Crystal	Symmetry	System	Method	Remark	Result
S₂TeTm₂	Immm	phosphorus incorporated on the sulfur sublattice	r2SCAN+rVV10, against HSE06's band edges	4f levels left out	min(ET − EV, EC − ET) for the deepest defect level 0.66 eV; height of the impurity acceptor level above the valence-band edge 0.66 eV
praseodymium aluminum silicide Pr₃Al₄Si₆	P-3m1	-	r2SCAN meta-GGA	-	D_calc 4.21 g/cm^3; signed distance to the hull of all other phases (positive above) 19 meV atom⁻¹; N(EF) 0.29 per eV per atom
Tm2Ni4InGa	Pmm2	-	DFT (PBEsol)	4f moments left out	total magnetic moment per atom 0.00 μ_B/atom
erbium orthovanadate (ErVO₄)	I4₁/a	-	r2SCAN meta-GGA	-	single-particle level of the hole polaron measured from the VBM 1.05 eV; self-trapping energy EST of a hole 0.28 eV